Calculated properties

Formula & Space group & Functional & Formation energy [eV per atom] \\
\hline
tetragonal ScSi$_2$TaO$_8$ & I$\bar{4}$m2 & DFT (PBEsol) & -3.04 \\